DFT results

1. gaseous FeOCl2⁺, sextet, rearranged, cation of: dichlorooxoiron: ωB97X-D3(BJ) Fe-O distance 1.810 Å, shortest Fe-Cl distance 2.054 Å
2. gaseous Fe(OH)2⁻, quartet, anion of: dihydroxoiron: ωB97X-D3(BJ) Fe-O distance (center to ligand) 1.856 Å, O-Fe-O angle 174 degrees
3. gaseous Fe(acac)2, name: bis(acetylacetonato)iron: ωB97X-D3(BJ) Fe-O distance (center to ligand) 1.974 Å, smallest O-Fe-O angle 91 degrees, largest O-Fe-O angle 120 degrees
4. gaseous FeOF2⁺, quartet, cation of: difluorooxoiron: ωB97X-D3(BJ) (remark: a ground state's spin is unsure) Fe-O distance 1.618 Å, Fe-F distance (center to ligand) 1.663 Å, F-Fe-F angle 144 degrees, F-Fe-O angle 108 degrees
5. gaseous FeOF⁻, quintet, anion of: fluorooxoiron: ωB97X-D3(BJ) Fe-O distance 1.671 Å, Fe-F distance 1.875 Å, F-Fe-O angle 180 degrees